Computed values

Q: What does DFT-r2SCAN give for the (1 1 1) surface plane of Br$_{2}$Cs$_{2}$F$_{2}$Sn in Pnma, #62?
A: The E$_{surf}$ is 0.2 J m-2.